Boltzmann equation in PET-MAD, on a structure that the potential relaxed and DFT didn't, with Hg's mass set to 112.4 run on HgCdS2 [I-42d], temperature: 300, grain: 50, mass of: Hg, mass: 112.4 finished: mean lattice thermal conductivity in grains of 50 nm at 300 K by the Boltzmann equation in a learned potential, with one element's mass changed = 0.76 W/(m K)
Boltzmann equation in PET-OMat, on a structure that the potential relaxed and DFT didn't, with Yb's mass set to 40 run on YbBe2P2 [P-3m1], temperature: 300, grain: 50, mass of: Yb, mass: 40.0 finished: mean lattice thermal conductivity in grains of 50 nm at 300 K by the Boltzmann equation in a learned potential, with one element's mass changed = 11.70 W/(m K)